DFT results

Q: What does DFT (r2SCAN) give for Mg$_2$NaPd$_2$Pt [Cmmm, no. 65]?
A: The magnetization M is 0.00 μB/atom.

Task: estimate the DFT (r2SCAN) result for AlCu$_2$Y$_2$ [Cmmm, no. 65].
Answer: magnetization M 0.00 μB/atom

Q: What does r2SCAN+rVV10 give for SrB6O10 [P31]?
A: The magnetization M is 0.00 μB/atom.

Q: What does r2SCAN+rVV10 give for CaBeC [P4/nmm]?
A: The magnetization M is 0.00 μB/atom.

Task: estimate the DFT (r2SCAN) result for OPYZn [R-3m, no. 166].
Answer: magnetization M 0.00 μB/atom

Q: What does DFT (r2SCAN) give for B$_2$Li$_2$S$_5$ [Cmcm, no. 63]?
A: The magnetization M is 0.00 μB/atom.

Q: What does DFT (r2SCAN) give for RuTa$_2$W [Fm-3m, no. 225]?
A: The magnetization M is 0.00 μB/atom.

Task: estimate the DFT (PBEsol) result for BaCaAs [I4/mmm].
Answer: magnetization M 0.00 μB/atom